Simulation summary

| formula | system | method | shortest distance from the molecule's S to the surface's W [Å] | net Bader charge of the adsorbed molecule [e] |
|---|---|---|---|---|
| bare W(110) | diethyl sulfide adsorbed, 1.13 nm² cell | r2SCAN+rVV10 | 2.43 | -0.19 |